| compound | system | method | remark | result |
|---|---|---|---|---|
| freestanding (100)-oriented ZrO2 thin film 6 cation layers thick, cut from the ferroelectric orthorhombic Pca2_1 phase | polar axis c, with 2 × (O replaced by NH) on each face per 26 Å² cell | LDA on r2SCAN+rVV10 geometries | not checked against measurements; the bare film is only metastable | energy change from the bare film (per O replaced by NH, taking up NH3 and giving off H2O, negative if favorable) 0.968 eV |
| free-standing (110) slab of tetragonal (P42/nmc) Hf0.5Zr0.5O2 with 6 cation layers | indexed on a 3.6 × 3.6 × 5.2 Å cell, Hf and Zr in alternate planes, with 1 × (O replaced by NH) on each face per 26 Å² cell | r2SCAN+rVV10 | not checked against measurements; the bare film is only metastable; it may have no barrier to the lower form; only metastable | energy change from the bare film (per O replaced by NH, taking up NH3 and giving off H2O, negative if favorable) 0.880 eV |
| freestanding (101)-oriented HfO2 thin film 8 cation layers thick, cut from the ferroelectric orthorhombic Pca2_1 phase | polar axis c, with 3 × (O added as a peroxide) on each face per 36 Å² cell | one-shot HSE06 on r2SCAN+rVV10 orbitals and geometries | not checked against measurements; includes the effect of the field from its faces' net charge; the bare film is only metastable | energy change from the bare film (per O added as a peroxide, taking up O2, negative if favorable) 0.432 eV |
| unsupported w-ZnO(0001) film (P6_3mc, 6 cation layers) | 2×2 cell, with 3 × (OH⁻ added on the positive face and H⁺ added on the negative face) per 36 Å² cell | r2SCAN on r2SCAN+rVV10 geometries | not checked against measurements; unsure, as the film's gap is nearly or fully closed in r2SCAN+rVV10; includes the effect of the field from its faces' net charge; the bare film is only metastable | energy change from the bare film (per pair of charges put on the faces, taking up H2O, negative if favorable) -1.565 eV |